Simulation summary

At the DFT-HSE06 level, the oxygen vacancy with 2 added hydrogen atoms near the interface of SiO2 deposited on 4H-SiC(11-20) (0.6 Å into the a-SiO2 from interface 1) (remark: one site in one model; the passivant doesn't stay bonded at the defect; not checked against measurements) shows a passivation reaction energy referenced to H2 molecules, with the Fermi level at midgap of 4H-SiC (negative = exothermic) of -1.28 eV.